Calculated properties

Within rev-vdW-DF2//r²SCAN+rVV10, the removal of one surface atom as SiH2(g) on initially bare Si(111), with adatoms and rest atoms (2×2), after adsorbing 2.6 H per nm² (1.53 nm² cell) (remark: not checked against measurements; a rebuilt layer, which a real surface needn't reach; an upper bound) is found to have a minimum removal energy over the sites sampled, any ligands coming from the surface of 5.08 eV. Within RPBE//r²SCAN+rVV10, the removal of one surface atom as H2O(g) on rearranged F-containing amorphous HfO$_{2}$ after adsorption of 1.7 HF/nm² (1.20 nm² cell) (remark: not checked against measurements; a rebuilt layer, which a real surface needn't reach; an upper bound; one patch of a glass that a learned potential made) is found to have a minimum removal energy over the sites sampled, any ligands coming from the surface of 0.69 eV.